First-principles data

At the r²SCAN level, a (1 1 0) slab of AlPtCoMn in F-43m (thickness t = 4.2 Å) shows a surface energy of 2.02 J/m².
According to PET-OMAD-S (machine-learned potential), the (001) surface of BaAu2SiSe4 in I222 (4.1 Å film) has a surface energy of 0.28 J/m².
According to GGA-PBEsol, a (1 0 0) slab of Sn2AuPtSr in P4/nmm (thickness t = 7.0 Å) (remark: doubtful: the cell's symmetry or starting geometry may have kept it from a lower structure) has a surface energy of 0.87 J/m².
At the r²SCAN level, a (0 1 0) slab of Ga2Zn2Au7 in Imm2 (thickness t = 18.5 Å) shows a surface energy of 0.60 J/m².
At the SevenNet-l3i5 (machine-learned potential) level, a (0 1 0) slab of ZrCu2Rb2S4 in C2/m (thickness t = 7.6 Å) shows a surface energy of 0.33 J/m².
At the r²SCAN level, a (1 0 0) slab of GaScY in P4/nmm (thickness t = 6.4 Å) shows a surface energy of 1.28 J/m².
At the GGA-PBEsol level, a (0 1 0) slab of CoScP in Pnma (thickness t = 3.7 Å) shows a surface energy of 2.13 J/m².
According to GGA-PBEsol, a (1 0 0) slab of Ru2YbGe2 in I4/mmm (thickness t = 4.2 Å) has a surface energy of 1.88 J/m².